At the HSE06 level, the (110) facet of La5SnTe4 (space group I4/m) (14.4 Å thick film) shows an electron work function of 2.6 eV.
At the N12 level, the (010) facet of Ni2Zr2Ge3 (space group Cmcm) (8.5 Å thick film) shows an electron work function of 3.9 eV.
At the PBEsol level, a (100) film of YMn2GeSi (about 8 Å thick, with Re for the outermost Mn) shows an electron work function of 4.5 eV.
According to PBEsol, the (001) facet of BaPdZn2 (space group Cmcm) (3.8 Å thick film) has an electron work function of 3.5 eV.
According to PBEsol, the (001) facet of Ag5Al6 (space group C2/m) (13.3 Å thick film) has an electron work function of 4.4 eV.
According to PBEsol, the (10-10) facet of Sr6SiSn2 (space group P-62m) (22.4 Å thick film) has an electron work function of 2.4 eV.
At the N12 level, the (11-20) facet of SrScPt2Ga2 (space group P-3m1) (8.8 Å thick film) shows an electron work function of 3.3 eV.
According to LDA, a (100) slab of YHfSb (thickness: approx. 8 Å, indexing: ordered cell, substitution: Lu for outermost Y) has an electron work function of 4.1 eV.
According to PBEsol, the (110) facet of Nb3Ni2 (space group I4/mmm) (6.8 Å thick film) has an electron work function of 4.5 eV.
According to r2SCAN, the (101) surface of Pt5Zn4Ga (space group P4/mmm) (11.2 Å film) has an electron work function of 4.8 eV.
At the PBEsol level, the (010) facet of La2AlSi (space group P21/m) (12.2 Å thick film) shows an electron work function of 3.0 eV.
According to r2SCAN, the (101) facet of NaPoSe2 (space group I41/amd) (16.0 Å thick film) has an electron work function of 4.2 eV.
According to vdW-DF2, a (11-20) film of PtFeO2 (about 8 Å thick (on the ordered crystal's own axes), with Ni for the outermost Fe) has an electron work function of 4.8 eV.
At the HSE06 level, a (11-20) slab of Co3Cu (approximately 7 Å thick, {110} in cubic notation, with silver replacing the outermost copper) shows an electron work function of 4.3 eV.
At the r2SCAN level, the (10-10) facet of SrIn5 (space group P6/mmm) (4.5 Å thick film) (remark: doubtful) shows an electron work function of 4.2 eV.
According to PBEsol, the (100) facet of Ca2MgRh2 (space group P4/mbm) (6.9 Å thick film) has an electron work function of 3.1 eV.